{"formula": "tetragonal Fr4OCl2", "sg": "I4/mmm", "xc": "N12", "remark": "doubtful", "hole effective mass (harmonic mean over directions) [mₑ]": 0.887}
{"formula": "trigonal TeAsCl", "sg": "P3m1", "case": "isolated sheet, 1-layer", "xc": "rVV10", "hole effective mass (harmonic mean over directions) [mₑ]": 0.998}
{"formula": "scheelite-type ScVO4", "sg": "I4_1/a", "xc": "LAK", "remark": "doubtful", "hole effective mass (harmonic mean over directions) [mₑ]": 1.883}
{"formula": "tetragonal Cu2InAlSe4", "sg": "I-42m", "xc": "r²SCAN", "hole effective mass (harmonic mean over directions) [mₑ]": 0.253}
{"formula": "orthorhombic KInSe", "sg": "Cmcm", "xc": "TASK", "hole effective mass (harmonic mean over directions) [mₑ]": 0.109}
{"formula": "monoclinic Te4BiAs3Cl4", "sg": "Cm", "xc": "rev-vdW-DF2", "hole effective mass (harmonic mean over directions) [mₑ]": 0.793}
{"formula": "monoclinic MgGa2Se2Te2", "sg": "C2", "xc": "GGA-PBEsol", "hole effective mass (harmonic mean over directions) [mₑ]": 0.265, "Hill-averaged shear modulus GH [GPa]": 17.17, "aggregate Young's modulus Y (VRH) [GPa]": 43.90, "νH": 0.279, "longitudinal wave speed cL in a polycrystal [km s⁻¹]": 3.399, "speed of sound (shear waves, polycrystal) [km s⁻¹]": 1.883}
{"formula": "orthorhombic Cd2HgS2Te", "sg": "Imm2", "xc": "HSE", "remark": "doubtful", "hole effective mass (harmonic mean over directions) [mₑ]": 0.239}
{"formula": "tetragonal Cs2MgBr4", "sg": "I4/mmm", "xc": "GGA-PBEsol", "hole effective mass (harmonic mean over directions) [mₑ]": 1.489, "Hill-averaged shear modulus GH [GPa]": 7.40, "aggregate Young's modulus Y (VRH) [GPa]": 19.45, "C11 [GPa]": 33.92, "C12 [GPa]": 8.66}
{"formula": "trigonal AlGeTe3", "sg": "P-31m", "case": "isolated sheet, 1-layer", "xc": "rVV10", "hole effective mass (harmonic mean over directions) [mₑ]": 0.233}
{"formula": "MgCd4Se5", "sg": "Cm", "xc": "r²SCAN", "hole effective mass (harmonic mean over directions) [mₑ]": 0.344}
{"formula": "RhPoBr", "sg": "C2/m", "xc": "r2SCAN+D3(BJ)", "hole effective mass (harmonic mean over directions) [mₑ]": 0.766}
{"formula": "monoclinic LiTlCl4", "sg": "C2/m", "xc": "HISS", "remark": "doubtful", "hole effective mass (harmonic mean over directions) [mₑ]": 1.462}
{"formula": "monoclinic K2PbSeTe", "sg": "P2_1/m", "xc": "TASK", "hole effective mass (harmonic mean over directions) [mₑ]": 0.888}
{"formula": "monoclinic AsSe2", "sg": "C2/m", "case": "isolated sheet, 5-layer-thick film", "xc": "vdW-DF2", "hole effective mass (harmonic mean over directions) [mₑ]": 0.276}
{"formula": "trigonal Sc3Cu3SeS5", "sg": "P31m", "xc": "GGA-PBEsol", "hole effective mass (harmonic mean over directions) [mₑ]": 0.425, "Hill-averaged shear modulus GH [GPa]": 38.04, "aggregate Young's modulus Y (VRH) [GPa]": 100.5, "largest normal-mode wavenumber at the simulation cell's Brillouin-zone center [1/cm]": 363.1, "ScCuSe2–ScCuS2 mixing energy (P3m1 endmembers as reference) [meV/atom]": 4.720, "νH": 0.321}
{"formula": "SrUO4", "sg": "R-3m", "xc": "rMS-RPBEl", "remark": "doubtful", "hole effective mass (harmonic mean over directions) [mₑ]": 1.524}
{"formula": "orthorhombic HfSnGe2O8", "sg": "Imm2", "xc": "SG4", "hole effective mass (harmonic mean over directions) [mₑ]": 1.565}
{"formula": "monoclinic K2Li2PbO4", "sg": "C2/m", "xc": "GGA-PBEsol", "remark": "doubtful", "hole effective mass (harmonic mean over directions) [mₑ]": 2.824}
{"formula": "monoclinic HfTiZr2Se2O10", "sg": "Cm", "xc": "r2SCAN+D3(BJ)", "remark": "doubtful", "hole effective mass (harmonic mean over directions) [mₑ]": 0.542}
{"formula": "monoclinic Hg2MgBe2Se3Te2", "sg": "Cm", "xc": "GGA-PBEsol", "hole effective mass (harmonic mean over directions) [mₑ]": 0.419, "Hill-averaged shear modulus GH [GPa]": 20.47, "aggregate Young's modulus Y (VRH) [GPa]": 54.25, "largest normal-mode wavenumber at the simulation cell's Brillouin-zone center [1/cm]": 484.5, "median energy of optical transitions [eV]": 4.135, "Hg2Be3Se3Te2–Hg2Mg3Se3Te2 mixing energy (Cm endmembers as reference) [meV/atom]": 35.54}
{"formula": "Cu3Sc2AlSiSe8", "sg": "P-4", "xc": "r²SCAN", "remark": "doubtful", "hole effective mass (harmonic mean over directions) [mₑ]": 3.198}
{"formula": "BeNaAgSiSe4", "sg": "I-4", "xc": "r²SCAN", "remark": "doubtful", "hole effective mass (harmonic mean over directions) [mₑ]": 1.675}
{"formula": "Cs2Zn2STe2", "sg": "C2/m", "xc": "GGA-PBEsol", "hole effective mass (harmonic mean over directions) [mₑ]": 0.500, "Hill-averaged shear modulus GH [GPa]": 12.05, "aggregate Young's modulus Y (VRH) [GPa]": 30.30, "νH": 0.258, "longitudinal wave speed cL in a polycrystal [km s⁻¹]": 2.733}
{"formula": "orthorhombic KLiSeO4", "sg": "Imm2", "xc": "r²SCAN", "remark": "doubtful", "hole effective mass (harmonic mean over directions) [mₑ]": 2.323}
{"formula": "monoclinic Sr4CrFeO6", "sg": "C2/m", "xc": "r²SCAN", "remark": "not the ground state; doubtful: the run may have ended in a false, metastable or unconverged electronic or spin state", "hole effective mass (harmonic mean over directions) [mₑ]": 2.052, "maximum spin magnetic moment on a single atom [μB]": 3.420}
{"formula": "monoclinic WSSe", "sg": "Pm", "case": "isolated sheet, 1-layer", "xc": "LDA", "hole effective mass (harmonic mean over directions) [mₑ]": 0.441}
{"formula": "CaBiBS4", "sg": "C2/m", "xc": "r2SCAN+D3(BJ)", "remark": "doubtful", "hole effective mass (harmonic mean over directions) [mₑ]": 0.633}
{"formula": "monoclinic CdSr3CaO5", "sg": "Cm", "xc": "r²SCAN", "remark": "doubtful", "hole effective mass (harmonic mean over directions) [mₑ]": 1.322}
{"formula": "trigonal MnS2O6F2", "sg": "P-3", "case": "isolated sheet, 3-layer-thick film", "xc": "r2SCAN+D3(BJ)", "remark": "doubtful", "hole effective mass (harmonic mean over directions) [mₑ]": 4.891}
{"formula": "rhombohedral Cu2SnCl6", "sg": "R3", "case": "isolated sheet, 4-layer-thick film", "xc": "LDA", "hole effective mass (harmonic mean over directions) [mₑ]": 1.851}
{"formula": "tetragonal AuAlS2", "sg": "P4_2/m", "xc": "GGA-PBEsol", "hole effective mass (harmonic mean over directions) [mₑ]": 0.749, "Hill-averaged shear modulus GH [GPa]": 7.75, "aggregate Young's modulus Y (VRH) [GPa]": 19.25, "C11 [GPa]": 15.08, "C12 [GPa]": 3.05}